First-principles data

| formula | space group | functional | result |
|---|---|---|---|
| Sn2NiPtHf2 | R3m | PET-OMat-S (machine-learned potential) | lowest zone-center optical phonon frequency (negative if imaginary) 87.65 cm⁻¹ |
| VNbC2 | P-6m2 | PET-OMat-S (machine-learned potential) | lowest zone-center optical phonon frequency (negative if imaginary) 197.0 cm⁻¹ |
| AgCuAl | I4mm | EAM (force field) | lowest zone-center optical phonon frequency (negative if imaginary) 149.7 cm⁻¹ |
| SnPb2S2Se | P3m1 | GGA-PBE | lowest zone-center optical phonon frequency (negative if imaginary) 23.74 cm⁻¹ |
| ordered Mg0.5Zn0.5F2 | Cmmm | SevenNet-0 (machine-learned potential) | lowest zone-center optical phonon frequency (negative if imaginary) 80.33 cm⁻¹ |
| AlCu2Ni | P3m1 | EAM (force field) | lowest zone-center optical phonon frequency (negative if imaginary) 66.25 cm⁻¹ |
| MoW2Si6 | I4/mmm | GGA-PBEsol | lowest zone-center optical phonon frequency (negative if imaginary) 116.9 cm⁻¹ |
| In2Ni3Sb2 | C2/m | GGA-PBE | lowest zone-center optical phonon frequency (negative if imaginary) 85.24 cm⁻¹ |
| Mo2AsP | Pmn21 | MACE-MPA-0 (machine-learned potential) | lowest zone-center optical phonon frequency (negative if imaginary) 121.3 cm⁻¹ |
| RuMoGe2 | P21 | PET-OMat-S (machine-learned potential) | lowest zone-center optical phonon frequency (negative if imaginary) 90.22 cm⁻¹ |
| GaTa2Sc2As | F222 | PET-OMAD-S (machine-learned potential) | lowest zone-center optical phonon frequency (negative if imaginary) 73.05 cm⁻¹ |
| Zn5S4Se | R3m | PET-OMat-S (machine-learned potential) | lowest zone-center optical phonon frequency (negative if imaginary) 43.80 cm⁻¹ |
| Co2AgCu | Cm | EAM (force field) | lowest zone-center optical phonon frequency (negative if imaginary) 98.49 cm⁻¹ |
| LaSi2TaO8 | I-4m2 | GGA-PBE | lowest zone-center optical phonon frequency (negative if imaginary) 101.0 cm⁻¹; ε∞ (isotropic average) 4.268; long-wavelength index of refraction (isotropic average) 2.066; birefringence n∥ − n⊥ relative to the optic axis 0.084 |
| WCrSi4 | Cmmm | SevenNet-0 (machine-learned potential) | lowest zone-center optical phonon frequency (negative if imaginary) 116.7 cm⁻¹ |
| CdPt2CaSr | Imm2 | SevenNet-0 (machine-learned potential) | lowest zone-center optical phonon frequency (negative if imaginary) 58.64 cm⁻¹ |
| TiWO5 | Pmn21 | GGA-PBE | lowest zone-center optical phonon frequency (negative if imaginary) 23.58 cm⁻¹ |
| VNbO4 | Imm2 | MACE-MPA-0 (machine-learned potential) | lowest zone-center optical phonon frequency (negative if imaginary) 48.28 cm⁻¹ |
| WTa2N3 | P-62m | PET-MAD-S 1.6 (machine-learned potential) | lowest zone-center optical phonon frequency (negative if imaginary) 145.4 cm⁻¹ |
| ZnHgCdTe3 | Cm | GGA-PBE | lowest zone-center optical phonon frequency (negative if imaginary) 27.47 cm⁻¹ |
| ordered Cd0.8Zn0.2Te | Imm2 | PET-MAD-S 1.6 (machine-learned potential) | lowest zone-center optical phonon frequency (negative if imaginary) 27.97 cm⁻¹ |
| GaPb2Sn2 | P2/c | PET-OMat-S (machine-learned potential) | lowest zone-center optical phonon frequency (negative if imaginary) 20.59 cm⁻¹ |
| SnSi2Ge3 | Cm | GGA-PBEsol | lowest zone-center optical phonon frequency (negative if imaginary) 60.81 cm⁻¹ |
| ordered Hf0.5Zr0.5N | P4/mmm | MACE-MPA-0 (machine-learned potential) | lowest zone-center optical phonon frequency (negative if imaginary) 113.8 cm⁻¹ |
| CoOsSb4 | P2/m | PET-OMat-S (machine-learned potential) | lowest zone-center optical phonon frequency (negative if imaginary) 89.82 cm⁻¹ |
| PtCoSi4 | R-3m | MACE-MPA-0 (machine-learned potential) | lowest zone-center optical phonon frequency (negative if imaginary) 77.43 cm⁻¹ |
| ordered Ta0.5Nb0.5As0.5P0.5 | Imm2 | PET-MAD-S 1.6 (machine-learned potential) | lowest zone-center optical phonon frequency (negative if imaginary) 140.5 cm⁻¹ |
| IrCoGeSi | P21 | PET-OMat-S (machine-learned potential) | lowest zone-center optical phonon frequency (negative if imaginary) 78.99 cm⁻¹ |
| AlGaS3 | Cm | GGA-PBEsol | lowest zone-center optical phonon frequency (negative if imaginary) 73.15 cm⁻¹ |
| PtSnS4 | P2/m | PET-MAD-S 1.6+D3(BJ) (machine-learned potential) | lowest zone-center optical phonon frequency (negative if imaginary) 101.7 cm⁻¹ |
| MoWC | P21212 | PET-OMat-S (machine-learned potential) | lowest zone-center optical phonon frequency (negative if imaginary) 112.5 cm⁻¹ |
| WMoSi4 | Imma | GGA-PBEsol | lowest zone-center optical phonon frequency (negative if imaginary) 161.9 cm⁻¹ |